| formula | symmetry | method | shortest center-to-vertex distance in the V coordination polyhedron [angstrom] | maximum first-shell V–neighbour separation r_max [angstrom] |
|---|---|---|---|---|
| VAu₅ | P2/m | r²SCAN | 2.838 | 2.904 |
| YVOSe2 | C2/m | r²SCAN | 2.003 | 2.620 |